First-principles data

According to r2SCAN, an O atom (bonded to 1 In, 1 Ga and 1 Zn; 3.66 Å from the defect) at an O vacancy holding one H (charge -1; as H on metal; the missing O was bonded to 2 Ga and 1 Zn; nearest metals Zn at 1.4 Å, Ga at 1.4 Å, Ga at 2.0 Å, Zn at 3.4 Å and Zn at 3.7 Å) in amorphous phase of InGaZnO4 (3 K/ps quench) (remark: such values missed their lab check; a learned potential made the glass; it may ionize in a larger cell; metals trap two of the electrons, and in HSE06 such forms are almost never as stable as charge +1) has a ¹⁷O quadrupolar coupling constant C_Q of 4.55 MHz and an asymmetry parameter of the nuclear quadrupole interaction of 0.63.

At the ωB97M-V//r²SCAN+rVV10 level, a full inhibitor layer of butylamine (bound by BuNH2 + OH* → C4H10N* + H2O) on amorphous Al2O3 with 7.2×10¹⁴ OH/cm² (1.11 nm² cell, 3.6 molecules per nm²) (remark: r2SCAN+rVV10 missed its lab check on layers' densities and losses; one patch of a glass that a learned potential made; some protons have moved; the full layer is unfavourable at 200 °C and 100 Pa; the slab has a lower form) shows a mean ΔE_r per molecule of -0.04 eV and a reaction energy of re-inserting the least stable molecule into the layer of 0.20 eV.

At the r²SCAN+rVV10 level, the reaction Si-N + H2 → Si-H + H-N of one molecule with one Si-N bond in amorphous Si3N4 (at one 1.66 Å bond picked for a low transition state and for a low product, with the attacked Si bonded to 4 N, and the leaving N to 2 Si at an angle of 113° to the bond, at the transition state) (remark: a learned potential made the glass; the attacked bond doesn't fully break) shows a net atomic charge on the attacked Si (Bader) of 3.07 e, a Bader charge on the leaving N atom of -2.12 e, a Bader charge of the molecule's attacking hydrogen of -0.44 e and a Bader effective charge of the H atom that undergoes transfer of 0.32 e.

At the LAK on r²SCAN geometries level, an In atom (bonded to 6 O; 3.98 Å from the defect) at an O vacancy (charge +2; the missing O was bonded to 3 In; nearest metals In at 2.5 Å, In at 2.9 Å, In at 3.2 Å, In at 3.6 Å and In at 3.8 Å) in am-In2O3 (remark: such values missed their lab check, which had only other elements; a learned potential made the glass; includes a lasting rearrangement of the glass) shows a C_Q (e²qQ/h) of ¹¹⁵In of -313 MHz.

At the RPBE//r²SCAN+rVV10 level, the reaction 1/2 S2(g) → S(surface) on bare Mo(100) following sulfur adsorption, 10.1 × 10¹⁴ cm⁻² S added (0.79 nm² cell) (remark: r2SCAN+rVV10 missed its lab check; r2SCAN+rVV10's magnetism here may be an artefact) shows a mean reaction energy between zero coverage and this coverage of -2.97 eV and an average reaction energy from 7.6 per nm² to this coverage of -2.41 eV.

At the r2SCAN level, a substitutional nitrogen impurity (N_O) in amorphous In-Ga-Zn-O of composition In:Ga:Zn = 5:1:3 (charge -1, as a nitride ion, with N bonded to Zn at 1.97 Å, In at 2.08 Å, In at 2.09 Å, In at 2.20 Å) (remark: a learned potential made the glass) shows a highest harmonic frequency from a partial Hessian of the defect atoms only of 674 cm^-1 and a QTAIM charge of that N atom of -1.56 e.

At the r2SCAN level, three-coordinated Si defect (2 × Si, 1 × O neighbors) near the interface of Si(001) with HfO2 (0.6 Å into the Si from interface 2, the lower (001) face of Si against HfO2, total charge 0, reaction: Si-H + H′2 → Si-H′ + HH′) (remark: one path at one site in one model; the products have a lower arrangement; the same calculation in HSE06 missed its lab check) shows an energy of the final state with respect to the neutral passivated site alone and a free H2 molecule of 0.81 eV.

According to LAK on r²SCAN geometries, an O atom (bonded to 3 In and 1 Zn; 2.79 Å from the defect) at interstitial H (charge -1; as H on metal; nearest metals Zn at 1.6 Å, In at 1.8 Å, In at 3.0 Å, Ga at 3.2 Å and In at 3.2 Å) in amorphous In-Ga-Zn oxide (In:Ga:Zn = 4:1:1) (remark: such values missed their lab check; a learned potential made the glass; usually not the lowest form at this charge) has a ¹⁷O quadrupolar coupling constant C_Q of 1.80 MHz.

At the RPBE ΔSCF on r²SCAN+rVV10 geometries level, a C atom (bonded to O and 2 C; one of 2 alike) of intact adsorbed acetylacetone (enol) on clean Cu(111) (coverage 1.14 per nm²) (remark: its lab check passed, but had no case like this) shows a binding energy of the C 1s photoemission line (zero at the Fermi level, calibrated using one measured line) of 285.69 eV.

According to DD-RSH-CAM, interstitial Ti in zinc-blende InP (F-43m) (remark: a lower state may be missing; a charge may not be stable; a further charge may be stable; this method missed its lab check) has a highest stable charge state of 4 e.

According to r²SCAN+rVV10//rev-vdW-DF2, protonation of adsorbed acac by HCOOH* to form Hacac* and HCOO* on Ru(10-15) (Hacac: acetylacetone (enol), acac: acetylacetonate) (remark: not checked against measurements) has a reaction energy relative to isolated adsorbed species, without coadsorbate interactions of -0.66 eV.

According to r²SCAN+rVV10, the reaction C5H13O2Si* + H2 → C5H14O2Si + H* at a full inhibitor layer of trimethoxy(propyl)silane (bound by Si(nPr)(OMe)3 → SiC5H13O2* + CH2O* + ½ H2; 2.0 per nm²) on bare W(110) (1.48 nm² cell) (remark: the reference surface relaxed to a lower form) has a H–Si separation at the saddle point for the bond that forms of 1.75 angstrom, a H-H distance at the transition state, for a bond that the reaction breaks of 2.07 angstrom, a smallest of the 3 scissile silicon–tungsten bond distances at the transition state of 2.54 angstrom, a longest silicon–tungsten distance in the transition state among the 3 such bonds broken in the reaction of 2.99 angstrom, a shorter of the two scissile oxygen–tungsten bond distances at the transition state of 2.15 angstrom and a longer of the two scissile O–W bond lengths in the TS geometry of 2.33 angstrom.

At the PBEsol level, polar Pca2₁ HfO2 with cation-site fractions of 12.5% Al and 12.5% Ta (stress-free, one quasi-random Hf24Al4Ta4O64 cell, uniform polarization reversal with the polar and spacer layers swapping roles) (remark: not checked against measurements) shows a ferroelectric switching energy barrier of 19.7 meV per formula unit, an energy difference between the reversed and initial states at fixed dopant positions of 7.8 meV per formula unit and a P_sp (half the switching charge along c) of 38.2 μC cm⁻².

At the ωB97M-V//r²SCAN+rVV10 level, hydroxylated monoclinic ZrO2(-111) (4.5 bridging OH per nm²) with adsorbed NH2 (coverage 0.75 per nm², intact) (remark: not checked against measurements) shows an adsorption energy E_ads (negative = exothermic) of -0.99 eV.

According to PBE0-D3(BJ)/SMD//B3LYP-D4 with 12 explicit outer waters, the aqueous half-reaction [Co(CH2N5)(H2O)5]²⁺ + e⁻ ⇌ [Co(CH2N5)(H2O)5]⁺ (ligand, in any protonation state: 5-aminotetrazolate) (remark: the method's mean absolute error on like measurements is 0.19 V; a ligand is largely a radical, so the oxidation state is only formal) has an E°_red (vs. SHE) of 1.57 V.

According to r²SCAN+rVV10//rev-vdW-DF2, the reaction CH2C* → CH2* + C* on Sc/Si-terminated ScSi(010) (axes c < a < b) (remark: the same calculation in rev-vdW-DF2 missed its lab check; the program warned about an electronic state) has an activation energy (E_a) relative to the adsorbed reactant state of 1.86 eV.

According to harmonic transition-state theory on optB88-vdW//rev-vdW-DF2, the reaction Al(CH3CH(CH2)CH3)3* → Al(CH3CH(CH2)CH3)2* + CH3CH(CH2)CH3* on Al-terminated RuAl(100) (remark: the same calculation in rev-vdW-DF2 missed its lab check on barriers) has a log10(k_1/s⁻¹), forward step, T = 200 °C of 8.5, a log10(k_1/s⁻¹), forward step, T = 300 °C of 9.4, a log10(k_1/s⁻¹), forward step, T = 400 °C of 10.0, a log10(k_rev/s⁻¹) at 300 °C, per site at unit coverages of 7.4 and a log₁₀ of the surface reaction probability per collision from the gas phase at 300 °C of 0.0.

At the detailed balance with unit sticking on r²SCAN+rVV10//rev-vdW-DF2 level, the cyclic adsorbate cyclo[CH(CH2CH3)CH2CH2CH2CH2] on an Ir(111) slab (remark: the same calculation in rev-vdW-DF2 missed its lab check on binding energies) shows a log10 of the rate constant for desorption in s⁻¹ at 200 °C of 5.1, a log10 of the rate constant for desorption in s⁻¹ at 300 °C of 7.2 and a log10 of the rate constant for desorption in s⁻¹ at 400 °C of 8.7.

According to DD-PBE0 on HSE06 geometries, C at the Si position (C_Si) in alpha-quartz SiO2 (charge +1, spin 1/2, about C1 symmetry, nucleus: C with 3 O at 1.27 to 1.28 Å, part of the defect, 2.48 Å from the atom with the most spin) has an isotropic ¹³C hyperfine coupling constant of 0.14 MHz, a ¹³C anisotropic hyperfine parameter b (A∥ = a + 2b) of 1.09 MHz and a spin density integrated over the atom's Voronoi cell of -0.001 electrons.

At the r²SCAN-D4/SMD//B3LYP-D4 level, the aqueous oxidation of the Ge-Ge bond of GeH(GeH3)(OH)-GeH3 (a cluster model of germanium) by peracetic acid (3 further explicit waters, etchant at 1 mol/L, multistep oxidation) (remark: this method missed its lab check) shows a Gibbs free energy of the reactant complex relative to the separated reactants at 25 °C of 14.6 kJ/mol, a Gibbs free energy of the first transition state (Ge-O bond formation and 2 H transfers) relative to the separated reactants at 25 °C of 66.2 kJ/mol, a ΔG(INT1, adduct) at 25 °C relative to separated reactants of 66.7 kJ/mol, a Gibbs free energy of the second intermediate (adduct) relative to the separated reactants at 25 °C of 22.5 kJ/mol, a Gibbs energy of the third transition state relative to the separated reactants (Ge-O forms, Ge-Ge breaks and O-O breaks, 25 °C) of 62.1 kJ/mol and a ΔG of the product complex vs. separated reactants (25 °C) of -347.7 kJ/mol.

At the ωB97M-V//ωB97X-D3(BJ) level, the splitting of a free HfCl2I molecule into neutral HfClI and Cl fragments (remark: not checked against measurements; spin-contaminated) shows a dissociation energy at 0 K of 5.07 eV.

According to HSE06, As on Si's site next to a vacancy of Si in 4H-SiC (P63mc) (4H polytype, charge -1, spin 1, on the quasi-cubic site of Si and the quasi-cubic site of Si, about C1 symmetry, nucleus: As with 4 C at 1.82 to 1.95 Å, part of the defect, 4.88 Å from the atom with the most spin) has an arsenic-75 quadrupolar coupling constant C_Q of -83.8 MHz, a nuclear quadrupole coupling asymmetry η of 0.10, a spin density integrated over the atom's Voronoi cell of 0.001 electrons and a d contribution to the site's PAW-sphere spin magnetisation of 0.001 electrons.

At the r²SCAN+rVV10 level, polar orthorhombic (Pca21) HfO2 with Al on 6.25% of the cation sites and compensating vacancies on 1.56% of the O sites (clamped to the polar phase's (001) plane at +2% biaxial strain, in its own lowest orientation, one quasi-random Hf30Al2O63 cell) shows a cell volume normalized per cation site of 33.57 Å³ and an average in-plane stress (positive = tensile, negative = compressive) of 5.5 GPa.

According to r²SCAN+rVV10, the etch step (*Ge)(*GeH)2GeH + H2O(g) → (*GeH)2GeH(OH) + *GeH (H2O breaking the Ge-Ge back bond) on H-terminated Ge(110) (one H per surface Ge atom) (1.36 nm² cell) (remark: the saddle covers only a later part of the step) has a Ge-O distance at the transition state (a bond that the reaction forms) of 1.92 Å, a Ge-H distance at the transition state (a bond that the reaction forms) of 1.84 Å, a scissile O–H bond length in the transition structure of 1.19 angstrom, a TS bond distance of the Ge–Ge bond cleaved in the reaction of 3.82 angstrom and a TS imaginary frequency (lower bound) of 528 cm^-1.

According to PBE0-D3(BJ), gaseous SnH3(OiPr) has a dipole moment μ of 1.26 D, a HOMO energy, E_HOMO of -7.44 eV, a computed frontier orbital energy gap of 7.00 eV, a ZPE of 309.3 kJ/mol, a S°_298 of 380 J/(mol K) and an ω of the strongest IR band (harmonic) of 1933 cm^-1.

At the DD-PBE0 on HSE06 geometries level, Mo at the Hf position (Mo_Hf) in baddeleyite-type HfO2 (charge -1, spin 3/2, about C1 symmetry, nucleus: Hf with 7 O at 2.03 to 2.24 Å, 3.35 Å from the atom with the most spin) shows a spin density integrated over the atom's Voronoi cell of 0.008 electrons.

According to r2SCAN, an O atom (bonded to 2 Ga and 2 Zn; 3.48 Å from the defect) at interstitial H (charge -1; as a hydroxyl; nearest metals Zn at 2.5 Å, Ga at 2.9 Å, In at 2.9 Å, Ga at 2.9 Å and In at 3.0 Å) in amorphous In-Ga-Zn oxide (In:Ga:Zn = 3:1:2) (remark: not checked against measurements; a learned potential made the glass; it may ionize in a larger cell; metals trap two of the electrons, and in HSE06 such forms are almost never as stable as charge +1; without the cell's charged background, about 0.2 eV higher per unit of positive charge; with the core hole its sign may differ) has an initial-state ΔBE(O 1s) vs. the O mean in the defect-free film of 1.33 eV and an O 1s binding energy shift without final-state effects, relative to the same atom in the absence of the defect of 0.72 eV.

According to transition-state theory on rev-vdW-DF2//r²SCAN+rVV10, the reaction SiH3Cl(g) → SiH3* + Cl* (dissociative adsorption) at neighbouring atoms of two dimers in one row (bare Ge and bare Ge) on otherwise H-passivated Si(001)-2×1 surface (2.36 nm² cell) (remark: r2SCAN+rVV10 missed its lab check on barriers) has a lg(k/s⁻¹), adsorbed state → TS, at 800 °C of 11.3 and a lg(k/s⁻¹), adsorbed state → TS, at 1000 °C of 11.3.

At the scalar-relativistic LDA level, an isolated system of one neutral silicon atom and one neutral iron atom (lowest electronic state found, spin-unrestricted) (remark: unlike r2SCAN's) shows a number of unpaired electrons (n_α − n_β) at r = 0.25 Å of 0.00, a number of unpaired electrons (n_α − n_β) at r = 0.9 Å of 0.00 and a number of unpaired electrons (n_α − n_β) at r = 1.2 Å of 0.00.

At the r2SCAN level, o-HfO2 (Pca2₁, polar) with 3.12% of O sites vacant and uncompensated ((001) film at -2% biaxial strain, Hf32O62 cell, single domain, axis 1 the long one and 3 along the polarization as counted from fluorite) (remark: not checked against measurements) shows an elastic stiffness constant C11 of 456 GPa, an elastic stiffness constant C22 of 412 GPa, an elastic stiffness constant C33 of 416 GPa, an elastic stiffness constant C23 of 147 GPa, an elastic stiffness constant C13 of 137 GPa and an elastic stiffness constant C12 of 196 GPa.

At the scalar-relativistic r²SCAN level, an isolated system of one neutral rhodium atom and one neutral iridium atom (lowest electronic state found, spin-unrestricted) shows a ⟨S²⟩(R = 0.4 Å) of 6.01, a ⟨S²⟩(R = 0.45 Å) of 2.41, a ⟨S²⟩(R = 0.5 Å) of 2.02, a ⟨S²⟩(R = 0.6 Å) of 6.01, a ⟨S²⟩(R = 0.7 Å) of 2.63 and a ⟨S²⟩(R = 0.8 Å) of 2.20.

At the LAK level, Heusler Ni2HfAl (Fm-3m) (r2SCAN structure) shows a resistivity–mean free path product, constant-λ approximation of 9.76 ×10⁻¹⁶ Ω m².